{"formula": "rhombohedral CaSc2NbO6", "sg": "R32, no. 155", "xc": "GGA-PBE", "density of states within about 0.2 eV of the Fermi level [states/eV per atom]": 0.428}